Calculated properties

| compound | space group | system | functional | result |
|---|---|---|---|---|
| Y3PtGa3Sn2(10-10) | P-62m | 6.3-Å-thick slab | MACE-MPA-0 (machine-learned potential) | E_surf 0.87 J m⁻² |
| Cd5STe4 | I4/m | - | DFT-PBEsol | E_form -0.29 eV per atom |